DFT results

With hybrid DFT (HSE06), we obtain for arsenic incorporated on the nitrogen site (As_{N}) in a-SiN1.333 (site-averaged) (remark: this method missed its lab check in oxides; a learned potential made the glass; only 2 of 6 sites gave a value) a vertical (Franck–Condon) -1 → 0 transition level above the VBM of 1.85 eV and an unrelaxed charge transition level, energy below E_CBM, -1 → 0 in the -1 geometry of 2.35 eV.
With hybrid DFT (HSE06), we obtain for nickel incorporated on the aluminum site (Ni_{Al}) in a-Al2O3 (site-averaged) (remark: this method missed its lab check; a learned potential made the glass) a vertical (Franck–Condon) +1 → 0 transition level above the VBM of 1.88 eV, an unrelaxed charge transition level, energy below E_CBM, +1 → 0 in the +1 geometry of 3.61 eV, a vertical (Franck–Condon) 0 → -1 transition level above the VBM of 3.12 eV, an unrelaxed charge transition level, energy below E_CBM, 0 → -1 in the 0 geometry of 2.34 eV, a vertical (Franck–Condon) -1 → 0 transition level above the VBM of 0.27 eV and an unrelaxed charge transition level, energy below E_CBM, -1 → 0 in the -1 geometry of 5.20 eV.